{"compound": "Hf2TiAg", "space_group": "P4/mmm", "method": "HSE06 hybrid DFT", "computed band gap [eV]": 0.0}